When an O vacancy with added 2 F near the interface of amorphous HfO2 on amorphous SiO2 (1.5 Å into the amorphous SiO2 from interface 1) is calculated with r²SCAN (remark: one site in one model; not checked against measurements), the energy of reaction for passivation, atoms referenced to F$_{2}$ molecules, Fermi energy at midgap of a-HfO$_{2}$ (negative = exothermic) is -9.08 eV and the energy of the passivation reaction with 2 HF that releases H$_{2}$ (negative = exothermic), E$_{F}$ at midgap of amorphous HfO$_{2}$ is -3.45 eV.
We ran r²SCAN on a Si dangling bond (backed by three Si, a centre of the Pb family) with added F near the interface of SiO$_{2}$/Si(110) (at a depth of 0.9 Å in the Si from interface 2) (remark: one site in one model; the site was built around H, so may be tight; a lower structure may be missing; not checked against measurements) and found that its energy of passivation with F$_{2}$ molecules as the source or sink of atoms (E$_{F}$ midway between the Si VBM and CBM, negative if exothermic) is -4.63 eV and its reaction energy for passivation by HF with release of 1/2 H$_{2}$ (E$_{F}$ at Si mid-gap, negative = exothermic) is -1.81 eV.